Calculated properties

Sn₂Nb₂O₇ (space group C2/m, monoclinic) was studied in r2SCAN meta-GGA, where its ν of the strongest IR band equals 550 cm⁻¹, its integrated intensity of the strongest infrared absorption band equals 4239 km/mol, its total IR intensity equals 15809 km/mol and its highest longitudinal-optic (LO) polar mode frequency equals 855 cm⁻¹.
BaSc₂O(BO₃)₂ (space group R32, rhombohedral) was studied in r2SCAN meta-GGA, where its ν of the strongest IR band equals 1231 cm⁻¹, its integrated intensity of the strongest infrared absorption band equals 6524 km/mol, its total IR intensity equals 11786 km/mol and its highest longitudinal-optic (LO) polar mode frequency equals 1357 cm⁻¹.
E-type Gd₂Si₂O₇ (space group Pnma, orthorhombic) was studied in DFT (PBEsol), where its ν of the strongest IR band equals 921 cm⁻¹, its integrated intensity of the strongest infrared absorption band equals 1073 km/mol, its total IR intensity equals 8871 km/mol and its highest longitudinal-optic (LO) polar mode frequency equals 1037 cm⁻¹.
Na₄PuO₄(OH)₃·2H₂O (space group P1̄, triclinic) was studied in r2SCAN and HSE06, where its ν of the strongest IR band equals 2656 cm⁻¹, its integrated intensity of the strongest infrared absorption band equals 2262 km/mol, its total IR intensity equals 14312 km/mol and its highest longitudinal-optic (LO) polar mode frequency equals 3748 cm⁻¹.
Within r2SCAN+U+rVV10 and HSE06, CoTa₂F₁₂ (space group P1̄, triclinic) is found to have a ν of the strongest IR band of 555 cm⁻¹, an integrated intensity of the strongest infrared absorption band of 958 km/mol, a total IR intensity of 4209 km/mol and a highest longitudinal-optic (LO) polar mode frequency of 742 cm⁻¹.
Sr₂Cr₂OSe₂F₂ (space group I4/mmm, tetragonal) was studied in r2SCAN+U and HSE06, where its ν of the strongest IR band equals 467 cm⁻¹, its integrated intensity of the strongest infrared absorption band equals 1493 km/mol, its total IR intensity equals 3529 km/mol and its highest longitudinal-optic (LO) polar mode frequency equals 523 cm⁻¹.
BaFe(AsO₄)₂ (space group C2/m, monoclinic) was studied in r2SCAN+U and HSE06, where its ν of the strongest IR band equals 754 cm⁻¹, its integrated intensity of the strongest infrared absorption band equals 2707 km/mol, its total IR intensity equals 9661 km/mol and its highest longitudinal-optic (LO) polar mode frequency equals 902 cm⁻¹.
Within r2SCAN meta-GGA, CaSc₂O₄ (space group Pnma, orthorhombic) is found to have a ν of the strongest IR band of 303 cm⁻¹, an integrated intensity of the strongest infrared absorption band of 2242 km/mol, a total IR intensity of 7049 km/mol and a highest longitudinal-optic (LO) polar mode frequency of 716 cm⁻¹.
Within r2SCAN+rVV10 and r2SCAN, BaZnSe₂ (space group Pnma, orthorhombic) is found to have a ν of the strongest IR band of 121 cm⁻¹, an integrated intensity of the strongest infrared absorption band of 209 km/mol, a total IR intensity of 724 km/mol and a highest longitudinal-optic (LO) polar mode frequency of 264 cm⁻¹.
Gd₃BiO₇ (space group P1̄, triclinic) was studied in r2SCAN and HSE06, where its ν of the strongest IR band equals 285 cm⁻¹, its integrated intensity of the strongest infrared absorption band equals 1468 km/mol, its total IR intensity equals 8846 km/mol and its highest longitudinal-optic (LO) polar mode frequency equals 648 cm⁻¹.
CdC₄N₂H₄Cl₂ (space group C2/m, monoclinic) was studied in r2SCAN+rVV10 and r2SCAN, where its ν of the strongest IR band equals 1439 cm⁻¹, its integrated intensity of the strongest infrared absorption band equals 257 km/mol, its total IR intensity equals 1154 km/mol and its highest longitudinal-optic (LO) polar mode frequency equals 3193 cm⁻¹.
CaSn2F6 (space group P-1) was studied in r2SCAN+rVV10 and r2SCAN, where its ν of the strongest IR band equals 440 cm⁻¹, its integrated intensity of the strongest infrared absorption band equals 373 km/mol, its total IR intensity equals 3300 km/mol and its highest longitudinal-optic (LO) polar mode frequency equals 523 cm⁻¹.
BaAu₂O₄ (space group I4₁/a, tetragonal) was studied in r2SCAN meta-GGA, where its ν of the strongest IR band equals 606 cm⁻¹, its integrated intensity of the strongest infrared absorption band equals 1143 km/mol, its total IR intensity equals 2941 km/mol and its highest longitudinal-optic (LO) polar mode frequency equals 669 cm⁻¹.
MgPtF₆ (space group R3̄, rhombohedral) was studied in r2SCAN meta-GGA, where its ν of the strongest IR band equals 581 cm⁻¹, its integrated intensity of the strongest infrared absorption band equals 849 km/mol, its total IR intensity equals 2080 km/mol and its highest longitudinal-optic (LO) polar mode frequency equals 669 cm⁻¹.
Within r2SCAN meta-GGA, CuCoSnS₄ (space group Imma, orthorhombic) is found to have a ν of the strongest IR band of 353 cm⁻¹, an integrated intensity of the strongest infrared absorption band of 128 km/mol, a total IR intensity of 940 km/mol and a highest longitudinal-optic (LO) polar mode frequency of 401 cm⁻¹.
Within r2SCAN+rVV10 and r2SCAN, PdSb2F12 (space group P-1) is found to have a ν of the strongest IR band of 487 cm⁻¹, an integrated intensity of the strongest infrared absorption band of 508 km/mol, a total IR intensity of 2895 km/mol and a highest longitudinal-optic (LO) polar mode frequency of 718 cm⁻¹.